Simulation summary

1. substitutional Ru on W sites at the WSi2(110)/TiN(111) interface (tetragonal WSi2, N-terminated TiN), area per solute 0.71 nm², supercell with 4:9 surface cells, rotation angle 0.2°, in-plane strains in TiN of 1.2% and 0.4%: RPBE (remark: the same calculation in r2SCAN missed its lab check; an idealized interface, with no sites tried inside the TiN; the fracture surfaces are metastable) ΔW_sep per solute atom (Rice-Wang), solute on the WSi2 fracture surface, negative for embrittlement -0.31 eV
2. Ti substituting for Si at the Σ3 (112)[1-10] symmetric tilt grain boundary in fluorite CoSi2, one solute atom per 1.04 nm²: RPBE (remark: not checked against measurements; the fracture surfaces are metastable) Rice-Wang change in cleavage work per impurity atom (negative when embrittling), impurity at its minimum-energy site on either cleaved surface -0.46 eV
3. magnesium at the coincidence-lattice interface of ruthenium (0001) with the titanium-terminated (111) face of TiN, area per solute 1.01 nm², supercell with 16:13 surface cells, rotation angle 13.9°, in-plane strains in TiN of 0.3% and 0.3%: RPBE (remark: the same calculation in r2SCAN missed its lab check; an idealized interface, with no sites tried inside the TiN; the conductor would break within itself first) ΔW_sep per solute atom (Rice-Wang), solute on the TiN fracture surface, negative for embrittlement -0.70 eV
4. MnP-type NiSi with Mn substituted on Ni sites at the (111) twin boundary, 1 solute atom per 1.14 nm²: RPBE (remark: not checked against measurements; the cut leaves faces that lie above the crystal's plain ones) Δ(2γ_int) per solute atom in the Rice-Wang model, solute in the as-cleaved position (negative = embrittling) 0.30 eV
5. Ru substituting for Cu at the coincidence interface of Al-terminated θ-CuAl2(001) with TiN(001), one solute atom per 0.72 nm², matched at 1:4 surface cells, rotated by 0°, TiN strained by 0.3% and 0.3%: PBEsol (remark: the same calculation in r2SCAN missed its lab check; an idealized interface, with no sites tried inside the TiN) ΔW_sep per solute atom (Rice-Wang), solute on the TiN fracture surface, negative for embrittlement 5.99 eV
6. S segregated to the coincidence interface between Cu(111) and Mo(110), 1.11 nm² of interface per solute atom, supercell with 10:8 surface cells, rotation angle 5.3°, in-plane strains in Mo of 0.3% and -1.7%: r2SCAN (remark: this method missed its lab check; an idealized interface, with no sites tried inside the Mo; the conductor would break within itself first) Rice-Wang change in work of separation per solute atom, solute on the Cu fracture surface (negative if embrittling) -1.49 eV, W_sep(segregated) − W_sep(clean), solute on the Cu free surface -0.22 J/m²
7. Si segregated to the coincidence interface between Ir(111) and Ti(0001), 1.02 nm² of interface per solute atom, supercell with 16:13 surface cells, rotation angle 13.9°, in-plane strains in Ti of 2.7% and 2.7%: PBEsol (remark: the same calculation in r2SCAN missed its lab check; an idealized interface, with no sites tried inside the Ti; the interface's composition is only metastable; a lower structure may exist; the conductor would break within itself first) Rice-Wang change in work of separation per solute atom, solute on the Ti fracture surface (negative if embrittling) -0.02 eV
8. Ni substituting for Cu at the Σ5 (310)[001] symmetric tilt grain boundary in θ-CuAl2, 1 solute atom per 0.91 nm²: RPBE (remark: not checked against measurements) Rice-Wang change in cleavage work per impurity atom (negative when embrittling), impurity at its minimum-energy site on either cleaved surface 0.02 eV